{"formula": "zinc-blende GeC", "sg": "F-43m", "case": "(001) biaxial strain, ε∥ = +3%, ε⊥ = 0", "xc": "GFN1-xTB (tight binding)", "hole mass (harmonic mean over directions) [m_e]": 0.438, "energy relative to the unstrained cell [meV/atom]": 24.32, "mean in-plane stress, positive in tension [GPa]": 9.805}
{"formula": "Sr2PbTiO6", "sg": "P4/mmm", "xc": "DFT (PBEsol)", "remark": "doubtful", "hole mass (harmonic mean over directions) [m_e]": 0.528}
{"formula": "ordered CdSe0.25Te0.75", "sg": "P3m1", "case": "(0001) in-plane biaxial strain of +1%", "xc": "PW91", "hole mass (harmonic mean over directions) [m_e]": 0.137}
{"formula": "InSb3S6", "sg": "R3m", "xc": "PBE+D3(BJ)", "hole mass (harmonic mean over directions) [m_e]": 0.712}
{"formula": "Al4B3P7", "sg": "Cm", "xc": "PBE+D3", "hole mass (harmonic mean over directions) [m_e]": 0.353}
{"formula": "ordered GeSe0.5Te0.5", "sg": "Cm", "case": "(010) in-plane biaxial strain of +1%", "xc": "DFT (r2SCAN)", "hole mass (harmonic mean over directions) [m_e]": 0.242, "energy relative to the unstrained cell [meV/atom]": 0.879, "mean in-plane stress, positive in tension [GPa]": 0.659}
{"formula": "ScLuAl2O6", "sg": "P21/c", "xc": "DFT (r2SCAN)", "hole mass (harmonic mean over directions) [m_e]": 1.285}
{"formula": "MgCdZnO3", "sg": "P3m1", "case": "-0.75% uniaxial deformation along [1-100]", "xc": "GLLB-SC", "remark": "doubtful", "hole mass (harmonic mean over directions) [m_e]": 1.366}